Simulation summary

S2Sb2Te [R-3m], -0.75% isotropic strain within the (0001) plane by DD-r²SCANH → calculated bandgap energy 1.11 eV
BeZnCd4S6 [Cm] by DFT-r2SCAN → calculated bandgap energy 2.17 eV
AgSc4Zr [P4/mmm] by DFT-PBEsol → calculated bandgap energy 0.00 eV
MoAuAl [I4mm] by HSE12s → calculated bandgap energy 0.00 eV